Computed values

W2OsTe4 (P-1)
functional: PET-OMAD-S (machine-learned potential)
heat of formation: -0.02 eV/atom

RbAlPH (P6_3mc)
functional: DFT-LDA
remark: doubtful: it includes the strain energy of another functional's geometry
heat of formation: -0.53 eV/atom

CsRbCuAuCl6 (I-4m2)
functional: r²SCAN
heat of formation: -1.31 eV/atom

CoPdNi2 (R3m)
functional: HSE
remark: doubtful: it includes the strain energy of another functional's geometry
heat of formation: -0.02 eV/atom

CdI2 (P-3m1)
functional: PBEsol+D3(BJ)
remark: doubtful: it includes the strain energy of another functional's geometry
heat of formation: -0.91 eV/atom
experimental value: CdI2 (phase not stated): formation enthalpy -48.4 kcal/mol, or -0.7 eV/atom (298 K)

Ga2Al6N4SbAs3 (Cm)
functional: GGA-PBEsol
heat of formation: -0.43 eV/atom

Nb2MoWPt2Al10 (Fmm2)
functional: PET-OMat-S (machine-learned potential)
heat of formation: -0.44 eV/atom

Pt8Al (I4/mmm)
functional: PET-OMat-S (machine-learned potential)
heat of formation: -0.32 eV/atom

Pt3S2Te2Se2, sheet
functional: GGA-PBEsol
heat of formation: -0.34 eV/atom

CoRhF6 (R-3)
functional: r²SCAN
heat of formation: -1.98 eV/atom

PtNi2Al3 (P-3m1)
functional: HSE
remark: doubtful: it includes the strain energy of another functional's geometry
heat of formation: -0.86 eV/atom

BaPt2P3 (P2_1/c)
functional: r²SCAN
heat of formation: -1.05 eV/atom